{"compound": "gas-phase ion-pair dissociation e⁻ + NbF2 → NbF⁺ + F⁻ + e⁻", "method": "r2SCAN-D4//ωB97X-D3(BJ)", "remark": "not checked against measurements", "minimum energy thermochemically required for the reaction at 0 K [eV]": 10.70}
{"compound": "ionizing electron–Mo(CF3)Cl5 collision producing MoCl5 + CF3⁺ + 2e in the gas phase", "method": "ωB97M-V//ωB97X-D3(BJ)", "remark": "not checked against measurements", "minimum energy thermochemically required for the reaction at 0 K [eV]": 9.19}
{"compound": "process ScH3(g) + e⁻ → ScH2(g) + H⁺(g) + 2e⁻", "method": "ωB97M-V//ωB97X-D3(BJ)", "remark": "not checked against measurements", "minimum energy thermochemically required for the reaction at 0 K [eV]": 16.44}
{"compound": "process WS2(g) + e⁻ → WS(g) + S⁺(g) + 2e⁻", "method": "ωB97M-V//ωB97X-D3(BJ)", "remark": "not checked against measurements; a ground state's spin is unsure", "minimum energy thermochemically required for the reaction at 0 K [eV]": 15.38}